the aq. reaction producing H₂O + SiH(GeH₃)₂(OGeH₃) from H₂O₂ + SiH(GeH₃)₃ (undissociated species, c = 1 mol/L, pure H2O as implicit solvent only) was studied in DLPNO-CCSD(T)/CBS//B3LYP-D4 plus ωB97M-V/SMD solvation (remark: checked against only a few measurements), where its Gibbs energy of reaction at 25 °C equals -414.5 kJ/mol.
Within ωB97X-D3(BJ), gaseous Mo(CO)4(SMe2) (name: tetracarbonyl(dimethyl sulfide)molybdenum) is found to have a zero-point energy of 3.049 eV.
Within ωB97X-D3(BJ), the gas-phase insertion MoCl4 + SiF2 → Mo(SiClF2)Cl3 is found to have a Mo-Cl distance (broken bond, in the product) of 3.69 Å, a Mo-Cl Mayer bond order (broken bond, in the product) of 0.05, a Mo-Si distance (new bond in the product) of 2.44 Å, a Mo-Si Mayer bond order (new bond in the product) of 1.03, a Si-Cl distance (new bond in the product) of 2.03 Å and a Si-Cl Mayer bond order (new bond in the product) of 1.20.
the Ti adatom on the Al-terminated D0_22-Al₃Ti(110) surface (lowest-energy termination, no surface reconstruction) was studied in GGA-PBEsol (remark: not checked against measurements; its lowest form is Ti on Al's site plus Al adatom; uses lower magnetic states in which it wasn't relaxed), where its effective formation energy (against the bulk, stoichiometric crystal at 300 °C) equals 1.45 eV.
The Al_Cu defect in Cu₂Al₃ (No. 164) was studied in RPBE + dilute-defect thermodynamics (remark: not checked against measurements; defects are too plentiful for the dilute model), where its effective formation energy at low temperature (stoichiometric crystal) equals 1.16 eV.
Within transition-state theory with Eckart tunneling on ωB97M-V//ωB97X-D3(BJ), the gas-phase reaction HfCpCl3 + cyclo[OSiH2OSiH2OSiH2OSiH2] → Hf(OSiH2OSiH2OSiH2OSiH2(cyclo[CHCHCHCHCH]))Cl3 (second reactant: a molecular model of a siloxane ring of four Si; surface modeled: silica) (remark: not checked against measurements; another of the model's groups binds in the highest saddle, which may lie too low) is found to have a log10 of the reaction probability per collision (100 °C, high-pressure limit) of -30.9, a log10 of the reaction probability per collision (200 °C, high-pressure limit) of -26.0, a log10 of the reaction probability per collision (300 °C, high-pressure limit) of -22.8 and a log10 of the reaction probability per collision (400 °C, high-pressure limit) of -20.5.
the acid hydrolysis of the Si–Si bond in the silicon cluster model Si(OH)₃-SiH₃ by H₃O⁺ in aqueous solution (associative pathway, 3 additional explicit waters, etchant concentration 1 mol/L) was studied in DLPNO-CCSD(T)/CBS//B3LYP-D4 plus ωB97M-V/SMD solvation (remark: this method missed its lab check; probably too high, as the hydronium must stay beside the bond), where its Gibbs energy of the reactant complex relative to the separated reactants (25 °C) equals 30.5 kJ/mol, its Gibbs energy of the first transition state relative to the separated reactants (Si-O forms and H transfer, 25 °C) equals 88.8 kJ/mol, its Gibbs energy of the intermediate relative to the separated reactants (adduct, 25 °C) equals 85.7 kJ/mol, its Gibbs energy of the second transition state relative to the separated reactants (Si-Si breaks and 3 H transfers, 25 °C) equals 154.0 kJ/mol and its Gibbs energy of the product complex relative to the separated reactants (25 °C) equals -65.3 kJ/mol.
CCCHCCC* → CHCCC* + C2* on Mo(321) was studied in non-spin-polarized r²SCAN+rVV10//rev-vdW-DF2 (remark: the same calculation in rev-vdW-DF2 missed its lab check; these minima needn't be the lowest), where its forward barrier from the local minimum just before the transition state equals 0.409 eV and its reverse barrier from the local minimum just after the transition state equals 1.006 eV.
the aq. reaction producing SiH(OH)(GeH₃)₂ + SiH₄ from H₂O + SiH(GeH₃)₂(SiH₃) (undissociated species, c = 1 mol/L, pure H2O as implicit solvent only) was studied in r²SCAN-D4/SMD//B3LYP-D4 (remark: checked against only a few measurements), where its Gibbs energy of reaction at 25 °C equals -56.6 kJ/mol.
The Pt_Hf defect in HfZrO₄ (No. 7) (polar orthorhombic phase, Hf and Zr in alternate (001) planes, charge 0, atom: Pt with 6 O at 2.00 to 2.11 Å, part of the defect) was studied in HSE06 ΔSCF on r²SCAN geometries (remark: such values missed their lab check, which had only other elements), where its core-level Pt 4f binding-energy shift (relative to Pt on Hf's site at charge -2) equals 2.73 eV.
Within PBEsol ΔSCF on HSE06 geometries, a Hf atom (bonded to 6 O at 2.04 to 2.24 Å; 2.3 Å from the defect's centre; 3.7 Å into the amorphous HfO2 from the interface) at an O vacancy (charge +1; spin moment 1 μB; 4.1 Å into the amorphous HfO2 from the interface) in a stack of all-amorphous HfO₂-on-Al₂O₃ stack (remark: atoms' shifts narrowly missed their lab check; one small model of the interface; includes a wider rearrangement of the stack; includes a move of the unpaired electrons, which photoemission may not show; the frozen core made Hf's shifts 21% too large in test molecules) is found to have a final-state (screening) part of the Hf 4f shift (relative to the mean line inside the amorphous HfO2 without the defect) of -0.56 eV.
Within transition-state theory on optB88-vdW//r²SCAN+rVV10, pentanenitrile adsorbed on bare TiN(100) surface (1.16 nm² surface unit cell, gas-phase pressure of 10 Pa) (remark: not checked against measurements) is found to have a log10 of the equilibrium fractional coverage by the intact molecule, ignoring reactions (250 °C) of -3.9.
gaseous BClBr (name: bromochloroboron) was studied in ωB97M-V//ωB97X-D3(BJ), where its change in the cation's energy on relaxing from the neutral's geometry equals -1.42 eV and its change in the anion's energy on relaxing from the neutral's geometry equals -0.70 eV.
Within HISS, missing O atom with S added, near the boundary of amorphous Al₂O₃ on amorphous InGaZnO₄ (6.4 Å into the a-InGaZnO₄ from interface 1) (remark: one site in one model; not checked against measurements) is found to have a binding energy (positive if bound) relative to a free S atom (charge 0 before and after) of 3.36 eV and a binding energy (positive if bound) relative to a free S atom (Fermi level at the CBM of amorphous InGaZnO4) of 3.36 eV.
Within optB88-vdW//rev-vdW-DF2, the reaction 3/4 TiSi2(s) + SiHCl3(g) → 5/2 Si(s) + 3/4 TiCl4(g) + 1/2 H2(g) (remark: this method missed its lab check, putting depositions too far uphill) is found to have an electronic reaction energy of -0.52 eV, a reaction free energy with each gas at 1 bar (200 °C) of -0.65 eV, a reaction free energy with each gas at 1 bar (300 °C) of -0.67 eV and a reaction free energy with each gas at 1 bar (400 °C) of -0.70 eV.
a single O adatom on Ru(0001) was studied in transition-state theory on r²SCAN+rVV10 (remark: this method missed its lab check on barriers), where its rate per path of hopping in the easiest direction (25 °C) equals 1.2 s⁻¹, its rate per path of hopping in the easiest direction (100 °C) equals 470 s⁻¹, its rate per path of hopping in the easiest direction (250 °C) equals 440000 s⁻¹ and its rate per path of hopping in the easiest direction (400 °C) equals 1.9e+07 s⁻¹.
Within ωB97M-V/SMD//B3LYP-D4, the aqueous cleavage of the Si-C bond of Si(CH2SiH3)(OH)2-CH2SiH3 (a cluster model of SiC or SiCO) by OH⁻ (3 further explicit waters, etchant at 1 mol/L, associative path) (remark: this method missed its lab check) is found to have a Gibbs energy barrier at 25 °C (largest rise from the reactants or any minimum reached first) of 110.8 kJ/mol, a log10 of the Eyring rate per bond in s⁻¹ (25 °C, 1 mol/L of etchant) of -6.6 and a log10 of the second-order Eyring rate constant per bond in L mol⁻¹ s⁻¹ (25 °C, dilute limit) of -5.1.
aqueous Si-O scission with OH⁻ as the etching species (Si(OH)₂F-OSi(OH)₃ cluster for SiO₂) (no further explicit waters, etchant at 1 mol/L, associative path) was studied in ωB97M-V/SMD//B3LYP-D4 (remark: this method missed its lab check; with so few waters the separated reactants lie too high, so the etchant seems too reactive), where its electronic energy of the reactant complex relative to the separated reactants equals -122.1 kJ/mol, its electronic energy of the first transition state relative to the separated reactants (Si-O forms and H transfer) equals -92.9 kJ/mol, its electronic energy of the intermediate relative to the separated reactants (adduct) equals -140.8 kJ/mol, its electronic energy of the second transition state relative to the separated reactants (Si-O breaks) equals -96.4 kJ/mol and its electronic energy of the product complex relative to the separated reactants equals -111.3 kJ/mol.
vapor-phase N₂H₄ addition to WO₂Cl₂ producing WO(NH₂NH)(OH)Cl₂ was studied in ωB97M-V//ωB97X-D3(BJ) (remark: not checked against measurements), where its reaction enthalpy at 298 K equals -64.3 kJ/mol, its Gibbs energy of reaction at 100 °C and 1 bar equals 0.9 kJ/mol, its Gibbs energy of reaction at 200 °C and 1 bar equals 18.2 kJ/mol, its Gibbs energy of reaction at 300 °C and 1 bar equals 35.2 kJ/mol and its Gibbs energy of reaction at 400 °C and 1 bar equals 51.8 kJ/mol.
HF adsorbed on bare amorphous InGaZnO4 (coverage 0.86 per nm², intact) was studied in rev-vdW-DF2//r²SCAN+rVV10 (remark: not checked against measurements; one small patch, and a learned potential made the glass; at best metastable, as a reacted form is lower in r2SCAN+rVV10), where its adsorption energy (negative if bound) equals -0.73 eV.
Within GGA-PBEsol, W substituting for Si at the Σ11 (113)[1-10] symmetric tilt grain boundary in fluorite CoSi2 (1.07 solute atoms per nm²) (remark: not checked against measurements) is found to have a segregation energy from the same sort of site in bulk CoSi2 (negative if bound) (most stable site) of -0.24 eV.
an isolated F⁰–Rb⁰ atom pair (for the lowest-energy unrestricted determinant found) was studied in scalar-relativistic r²SCAN, where its expectation value of S² (0.45 Å apart) equals 0.00, its expectation value of S² (0.5 Å apart) equals 0.00, its expectation value of S² (0.6 Å apart) equals 0.00, its expectation value of S² (0.7 Å apart) equals 0.00, its expectation value of S² (0.8 Å apart) equals 0.00 and its expectation value of S² (0.9 Å apart) equals 0.00.
substitutional Nb at the Sc site 0.2 Å below the Al/Sc-terminated Al₃Sc(111) surface was studied in r²SCAN+rVV10 on rescaled rev-vdW-DF2 geometries (remark: the same calculation in rev-vdW-DF2 missed its lab check on pure metals; run without spin, though it may be magnetic), where its substitution energy (Nb taken from solid Nb, Sc returned to solid Sc) equals 0.11 eV and its segregation energy (from the like site 4.9 Å deep, negative if this site is favored) equals -0.36 eV.
Within r²SCAN+rVV10, (La,Gd):Hf₀.₅Zr₀.₅O₂, tetragonal P42/nmc, 3.12% La plus 3.12% Gd cation-site substitution with compensating vacancies on 1.56% of O sites (0 GPa, Hf₁₅Zr₁₅LaGdO₆₃ quasirandom supercell, single configuration) (remark: the tetragonal cell is distorted, and is tetragonal only on average) is found to have an effective coordination number of Gd of 7.8, a mean bond length of Gd of 2.342 Å, an effective coordination number of O of 3.3 and a mean bond length of O of 2.149 Å.